First-principles data

[PET-OMat-S (machine-learned potential)] hexagonal Pt₃Pd₃Si₂Ge (space group P6̄): shear modulus (VRH average) = 51.76 GPa, Young's modulus (Voigt–Reuss–Hill average) = 141.8 GPa, highest Γ-point phonon frequency of the simulation cell = 353.0 cm^-1, E_mix (ref. PtPdSi and PtPdGe, both P6̄2m) = -10.71 meV/atom